Calculated properties

Compound & System & Functional & Remark & Result \\
\hline
In-Ga-Zn oxide (amorphous, 2:1:1 metal atomic ratio) & In atom (bonded to 5 O; to 6 O without the defect; 3.61 Å from the defect) at interstitial H (charge -1; as H on metal; nearest metals Ga at 1.8 Å, In at 2.0 Å, Zn at 2.5 Å, In at 3.1 Å and Ga at 3.2 Å) & r2SCAN & not checked against measurements; a learned potential made the glass; usually not the lowest form at this charge; without the cell's charged background, about 0.2 eV higher per unit of positive charge; with the core hole its sign may differ & In 1s BE shift (initial state only) vs. mean In BE of the defect-free film 0.14 eV; In 1s binding energy shift in the initial-state approximation, relative to the same atom without the defect 0.23 eV \\
bilayer of α-In2Se3-type Ga2Se3 (fourfold side down) midway between AbBcA BcCaB and AbBcA CaAbC stacking & site letters run upward through the stack, cations lowercase and anions uppercase & rev-vdW-DF2 & not checked against measurements; rough, as the gap is nearly or fully closed & potential step (top vacuum minus bottom vacuum) -1961.7 mV \\